First-principles data

crystal, space group, case, functional, remark, result
S-Al2CuMg, -, "r2SCAN structure, axes a < c < b", HSE06 + Boltzmann transport with a constant relaxation time, the same calculation in r2SCAN missed its lab check on Hall coefficients for a constant mean free path, "normal Hall coefficient at 295 K (low field along a, negative for n-type conduction) 1.02 ×10⁻¹⁰ m³/C; initial slope dρ_H/dB of the ordinary Hall resistivity for B ∥ b at 295 K (negative if electron-like) 1.75 ×10⁻¹⁰ m³/C; low-field ordinary Hall coefficient RH at 295 K for B ∥ c 2.39 ×10⁻¹⁰ m³/C; ordinary ⟨RH⟩ (295 K, B → 0, orientation average) 1.72 ×10⁻¹⁰ m³/C"
2×1 reconstruction of the clean Ge(001) surface, -, "reaction Ge2H6(g) → GeH3* + GeH3* (dissociative adsorption; the two halves go to facing atoms of two dimer rows) at whichever two nearby dimer atoms give the lowest path (bare Ge and bare Ge), 2.56 nm² cell", HSE06-D3(BJ)//r2SCAN+rVV10, not checked against measurements, "precursor-state adsorption energy before reaction (negative = bound) -0.79 eV; ΔE_rxn from the separated reactants to the product -1.68 eV; reaction energy ΔE, separated reactants → product, at the most favorable site found -2.14 eV"
α-AlF3(01-12) with one extra AlF3 formula unit, -, "ligand transfer F* + HCOOH → HCOO* + HF, which hands HCOO to the added Al atom (originally bonded to 5 F), 1.92 nm² cell", r2SCAN+rVV10, not checked against measurements, "adsorption energy of the unreacted molecule (negative = exothermic) -2.16 eV; energy of reaction from the isolated reactants to the adsorbed products, without desorption -1.07 eV; ΔE (separated reactants → separated products, most stable surface structure found) -0.23 eV"
polar orthorhombic (Pca21) HfO2 with Ce on 6.25% of the cation sites, -, "(111) film at -3% biaxial strain, one quasi-random Hf30Ce2O64 cell, single domain, axis 1 the long one and 3 along the polarization as counted from fluorite", r2SCAN+rVV10, not checked against measurements, second-order elastic constant C44 97 GPa; second-order elastic constant C55 103 GPa; second-order elastic constant C66 144 GPa
amorphous In-Ga-Zn-O (In:Ga:Zn = 1:3:2), -, "Zn atom (neighbours O at 1.92, 1.97 and 2.31 Å; H at 1.57 Å; nearest metal Zn at 2.93 Å; 1.57 Å from the defect) at an O vacancy holding one H (charge -1; as H on metal; the missing O was bonded to 1 In, 1 Ga and 1 Zn; nearest metals Zn at 1.8 Å, In at 2.3 Å, Ga at 2.8 Å, Zn at 3.2 Å and Ga at 3.5 Å)", r2SCAN ΔSCF, "not checked against measurements; a learned potential made the glass; metals trap two of the electrons, and in HSE06 such forms are almost never as stable as charge +1; includes a lasting rearrangement of the glass; without the cell's charged background, about 0.2 eV higher per unit of positive charge", XPS chemical shift ΔEb of the Zn 2p level relative to its mean in the defect-free film 0.20 eV
gaseous Ni(dmap), -, name: (1-dimethylamino-2-propoxo)nickel, binary-encounter-Bethe (BEB) theory on Hartree-Fock orbitals with an ωB97M-V threshold, not checked against measurements; Hartree-Fock's electronic state may differ from DFT's, peak electron-impact TICS 18.3 Å²; peak position of the electron-impact ionization cross section 84 eV
CuAu-ordered AlAs2Ga, P-4m2, "Mg interstitial (Mg_i), an ordered alloy, with the pure elements as reservoirs", rev-vdW-DF2 with HSE06 band edges, a lower state may be missing; not checked against measurements, "defect formation energy at mid-gap 1.35 eV; energetically most favorable charge state, Fermi level halfway between VBM and CBM 2 e"
Bi(OtBu)3 adsorbed on α-cristobalite SiO2(101) with 4.9 single silanols per nm², -, "coverage 0.61 per nm², intact", HSE06-D3//r2SCAN+rVV10, the same calculation in r2SCAN+rVV10 missed its lab check, E_ads (negative for stable adsorption) -1.76 eV
InGaZnO4 quenched into the amorphous state at 3 K ps⁻¹, -, "O atom (bonded to 2 In, 1 Ga and 1 Zn; 3.96 Å from the defect) at interstitial H (charge +1; as a hydroxyl; nearest metals Zn at 2.3 Å, Ga at 2.4 Å, Zn at 2.4 Å, In at 2.6 Å and Zn at 2.7 Å)", LAK on r2SCAN geometries, "such values missed their lab check; a learned potential made the glass; the sign means little, as η is near 1", electric quadrupole coupling constant C_Q of the O-17 nucleus -3.24 MHz
"missing O atom with Cl added, near the boundary of amorphous HfO2 on amorphous In3GaZn2O8", -, 0.5 Å into the amorphous In3GaZn2O8 from interface 1, HISS, one site in one model; shallow levels aren't counted, only stable charge state within the gap of amorphous In3GaZn2O8 1 e
"hydroxylated α-Al2O3(0001), with 15.3 bridging OH per nm²", -, "band of the O-H stretch of OH bonded to two Al (the higher in wavenumber of 2 such; 3 modes per cell) at the reacting site before the step O-H* + MoF6 → O-MoF5* + HF, 1.4 nm² cell", DFT (PBEsol), not checked against measurements, infrared intensity per cell for polarization perpendicular to the surface 36 km/mol
Ru(0001) under a methylated silica monolayer that faces it with 4 hydroxyl groups per Si8O12 cell, -, a model of a low-k dielectric, r2SCAN+rVV10, an idealized interface, minimum interatomic distance between Ru and H 2.42 Å; minimum interatomic distance between Ru and O 2.24 Å; minimum interatomic distance between Ru and Si 3.62 Å; work function including the monolayer's own dipole 3.26 eV; Bader charge of the monolayer per cell -0.20 e
amorphous In-Ga oxide (In:Ga = 2:1), -, "O atom (bonded to 1 In and 2 Ga; 3.33 Å from the defect) at interstitial H (charge -1; as a hydroxyl; nearest metals In at 2.4 Å, In at 2.6 Å, In at 2.7 Å, In at 2.8 Å and Ga at 3.1 Å)", DFT (r2SCAN), "not checked against measurements; a learned potential made the glass; metals trap two of the electrons, and in HSE06 such forms are almost never as stable as charge +1; without the cell's charged background, about 0.2 eV higher per unit of positive charge; with the core hole its sign may differ", "O 1s binding energy shift without final-state effects, relative to the O average in the defect-free film -0.60 eV; initial-state O 1s core-level binding energy shift relative to the same atom in the defect-free structure 0.14 eV"
gas-phase protolysis Ir(acac)(CO)2 + CH3OH → Ir(CH3O)(CO)2 + Hacac, -, "Hacac: acetylacetone (enol), acac: acetylacetonate", ωB97X-D3(BJ), -, "reacting Ir-O bond length in reactant 1 2.04 Å; MBO(Ir–O) for the reacting bond in the first reactant 0.94; q_Hirshfeld(Ir) in the first reactant 0.09 e; H–O bond length (reacting bond, second reactant) 0.96 Å; BO_Mayer(H–O) of the reacting bond in reactant 2 0.98"
4H-CSi, -, "Rh interstitial (Rh_i), net spin 2 μB at charge +1 and 1 μB at charge 0, in a metastable form at charge 0", hybrid DFT (HSE06), the spin is unsure; such values missed their lab check, "relaxation energy in charge state +1, from the equilibrium geometry of charge state 0 0.83 eV; relaxation energy in charge state 0, from the equilibrium geometry of charge state +1 1.24 eV"
"magnesium-doped ZrO2 in the polar Pca2_1 phase, Mg on 3.12% of cation sites with compensating V_O on 1.56% of O sites", -, "(001) film at -2% biaxial strain, one quasi-random Zr31MgO63 cell, uniform polarization reversal with oxygen crossing the cation planes, through Pbcm", r2SCAN+rVV10, -, average relative displacement of anions and cations on polarization reversal 0.690 Å; effective anion charge averaged over the switching path -1.94 e